Simulation summary

* triclinic IrRh3P8 in P1: WC (remark: doubtful: it includes the strain energy of another functional's geometry) energy of mixing ΔE_mix (reference states: RhP2 and IrP2, both in space group P21/c) -0.580 meV/atom